{"compound": "ditantalum nitride", "space_group": "#164", "method": "SevenNet-l3i5 (machine-learned potential)", "V/N [Å³ per atom]": 13.6}